Q: What does r2SCAN give for a neutral oxygen vacancy defect (VO) (next to 3 Mn) in ZnMn$_{3}$O$_{7}$ (space group No. 148) (44-atom cell) (remark: not the ground state)?
A: The avg. 1NN radial relaxation around the defect (+ outward, − inward) is 0.089 Å and the maximum host-atom displacement is 0.212 Å.